According to r²SCAN, TeO3 (Fd-3m) has a K_0 of 127 GPa.

According to r2SCAN+rVV10, tetragonal Cs2Te (I-42d, #122) has a K_0 of 9 GPa.

At the r²SCAN level, orthorhombic KNiCoSe2 (C222, #21) shows a K_0 of 40 GPa.

Experimentally, Fe2O3 (hematite, R-3c) has a bulk modulus of 206.6 GPa (298 K, adiabatic). According to r²SCAN, Rh2O3(II)-type Fe2O3 (Pbcn) has a K_0 of 207 GPa.

According to r²SCAN, trigonal ZrNb3Fe8 (P-3m1, #164) has a K_0 of 158 GPa.

At the r²SCAN level, orthorhombic Y2ZrO5 (Pnma, #62) shows a K_0 of 187 GPa.

At the r2SCAN+rVV10 level, orthorhombic Pb2BiInTeSe3 (Pmmm, #47) shows a K_0 of 54 GPa.

According to r²SCAN, SrCoO2 (Pca21) has a K_0 of 89 GPa.

According to r²SCAN, orthorhombic WSi2B2 (Aea2, #41) has a K_0 of 232 GPa.

According to r²SCAN, orthorhombic YCo10Al2 (Immm, #71) has a K_0 of 159 GPa.

According to r²SCAN, orthorhombic W5MnIr6 (Pmm2, #25) has a K_0 of 323 GPa.

According to r²SCAN, rhombohedral Mg3W7N12 (R-3, #148) has a K_0 of 281 GPa.

According to r2SCAN+U, trigonal MgCoO2 (P3m1, #156) has a K_0 of 133 GPa.

At the PBEsol level, cubic Cr3Co2SiC (Fd-3m, #227) shows a K_0 of 282 GPa.

According to r²SCAN, tetragonal Fe2Co4GaSi (P4/mmm, #123) has a K_0 of 222 GPa.

At the r2SCAN+U+rVV10 level, triclinic Mn3Si4O12 (P-1, #2) shows a K_0 of 76 GPa.

At the r²SCAN level, α-CsSnBr3 shows a K_0 of 22 GPa.

At the r²SCAN level, cubic Fe3In (Pm-3m, #221) shows a K_0 of 132 GPa.

At the r²SCAN level, tetragonal Ti3N3Te (P4/mmm, #123) (no spin) shows a K_0 of 150 GPa.

According to r²SCAN, rhombohedral Y4InN5 (R-3m, #166) has a K_0 of 171 GPa.

At the r2SCAN+rVV10 level, tetragonal Al2BiAs (I-42d, #122) shows a K_0 of 60 GPa.

At the r²SCAN level, monoclinic FePtTe3 (Pc, #7) shows a K_0 of 30 GPa.

According to PBEsol, trigonal Zr4VFe6Al (P-3m1, #164) has a K_0 of 169 GPa.

At the r2SCAN+rVV10 level, orthorhombic Mg2Cd4Ge3 (Immm, #71) shows a K_0 of 59 GPa.